First-principles data

GeSi5N8 (Pm), +1.5% uniaxial strain along [010] by HSE06@PBE → theoretical smallest direct gap 5.498 eV
BaSrHf2O6 (P4/mmm), -1% [001] uniaxial strain by CHGNet 0.3.0+D3(BJ) (machine-learned potential) → strain energy 1.194 meV atom⁻¹, uniaxial stress σ (positive in tension) -2.756 GPa
cubic perovskite GeTiO3 by PBEsol → cell volume per atom 11.3 A^3/atom
Rb2PdTe2 (Immm), under biaxial strain of +1.5% in the (001) plane by PET-OMat-S (machine-learned potential) → cell volume per atom 37.2 A^3/atom